Formula	Case	Functional	Remark	Activation barrier (from the adsorbed state) [eV]	Transition-state energy (relative to the separated reactants) [eV]	Reverse barrier (from the adsorbed products) [eV]	Overall barrier (largest rise from any state to a later one, desorption included) [eV]
α-cristobalite SiO₂(101) surface with 4.9 single silanol groups/nm²	reaction Zr-O-H* + SiMe3(NMe2) → Zr-O-SiMe3* + HNMe2 (next cycle's ligand exchange; following O-H* + ZrCl4 → O-ZrCl3* + HCl and then O-ZrCl3* + H2O → O-ZrCl2(OH)* + HCl and then O-ZrCl2(OH)* + H2O → O-ZrCl(OH)2* + HCl and then O-ZrCl(OH)2* + H2O → O-Zr(OH)3* + HCl; the grafted Zr is bonded to one O and one OH of the surface), calculated in a cell of 1.63 square nanometers	RPBE//r2SCAN+rVV10	r2SCAN+rVV10 missed its lab check on barriers; the barrier may be largely the molecule's release from another site	0.37	0.64	1.11	0.64